Computed values

PBEsol on rescaled r²SCAN geometries run on TaSi2 (tantalum disilicide) (P6222, no. 180), sulfur trapped by the tantalum vacancy (remark: not checked against measurements) finished: log10 of the vacancy-to-host-atom ratio at which half of the sulfur is trapped at 100 °C = -54.0, log10 of the vacancy-to-host-atom ratio at which half of the sulfur is trapped at 400 °C = -30.2, log10 of the vacancy-to-host-atom ratio at which half of the sulfur is trapped at 800 °C = -19.1
PBEsol on rescaled r²SCAN geometries run on WC (tungsten carbide) (P-6m2, no. 187), sulfur trapped by the tungsten vacancy (remark: not checked against measurements) finished: log10 of the vacancy-to-host-atom ratio at which half of the sulfur is trapped at 100 °C = -79.4, log10 of the vacancy-to-host-atom ratio at which half of the sulfur is trapped at 400 °C = -44.3, log10 of the vacancy-to-host-atom ratio at which half of the sulfur is trapped at 800 °C = -28.0
r²SCAN+rVV10 on rescaled r²SCAN geometries run on WN (tungsten mononitride) (Pm-3m, no. 221), sulfur trapped by the nitrogen vacancy (remark: not checked against measurements; the lowest interstitial has a host atom off its site, which may take a high barrier to reach; in the undisturbed crystal it would dissolve less, bind to vacancies more strongly and perhaps move faster) finished: log10 of the vacancy-to-host-atom ratio at which half of the sulfur is trapped at 100 °C = -45.1, log10 of the vacancy-to-host-atom ratio at which half of the sulfur is trapped at 400 °C = -24.9, log10 of the vacancy-to-host-atom ratio at which half of the sulfur is trapped at 800 °C = -15.5
r²SCAN+rVV10 on rescaled r²SCAN geometries run on Al (aluminum) (Fm-3m, no. 225), S bound to a monovacancy (remark: not checked against measurements) finished: log10 of the vacancy-to-host-atom ratio at which half of the sulfur is trapped at 100 °C = -30.7, log10 of the vacancy-to-host-atom ratio at which half of the sulfur is trapped at 400 °C = -17.8, log10 of the vacancy-to-host-atom ratio at which half of the sulfur is trapped at 800 °C = -11.8
r²SCAN+rVV10 on rescaled r²SCAN geometries run on Mo3Si (trimolybdenum silicide) (Pm-3n, no. 223), sulfur trapped by the molybdenum vacancy (remark: not checked against measurements) finished: log10 of the vacancy-to-host-atom ratio at which half of the sulfur is trapped at 100 °C = -80.4, log10 of the vacancy-to-host-atom ratio at which half of the sulfur is trapped at 400 °C = -44.7, log10 of the vacancy-to-host-atom ratio at which half of the sulfur is trapped at 800 °C = -28.1
r2SCAN run on ZrSi2 (zirconium disilicide) (Cmcm, no. 63), sulfur trapped by the zirconium vacancy (remark: not checked against measurements) finished: log10 of the vacancy-to-host-atom ratio at which half of the sulfur is trapped at 100 °C = -32.8, log10 of the vacancy-to-host-atom ratio at which half of the sulfur is trapped at 400 °C = -18.5, log10 of the vacancy-to-host-atom ratio at which half of the sulfur is trapped at 800 °C = -11.8